First-principles data

## gaseous VO(NH2)⁻, anion of: amidooxovanadium
ωB97M-V//ωB97X-D3(BJ) results
2S+1 (ground state): 4